Compound; Symmetry; Case; Functional; Remark; Result
β-Si3N4; -; Ta at an interstitial site, charge 0, spin 1/2, about S6 symmetry, nucleus: N with 3 Si at 1.75 to 1.76 Å and 1 Ta at 2.44 Å, 2.44 Å from the atom with the most spin, mean of 6 alike; DD-PBE0 on HSE06 geometries; -; "isotropic ¹⁴N hfcc -1.01 MHz; ¹⁴N anisotropic hyperfine constant b (A∥ = a + 2b) 0.19 MHz; ¹⁴N nuclear quadrupole coupling constant -1.35 MHz; Voronoi atomic spin population ρ 0.012 electrons"
wurtzite GaN; P6_3mc, #186; defect pair of a vacant Ga site and a vacant N site, charge +3, spin 3/2, about Cs symmetry, nucleus: N with 4 Ga at 1.93 to 1.96 Å, 2.99 Å from the atom with the most spin, mean of 2 alike; r2SCAN on HSE06 geometries; "a state with opposed spins is lower; the ground state is unsure; in a test radical the isotropic part was over 25% off the all-electron value"; "isotropic ¹⁴N hfcc 1.85 MHz; ¹⁴N anisotropic hyperfine constant b (A∥ = a + 2b) 0.94 MHz"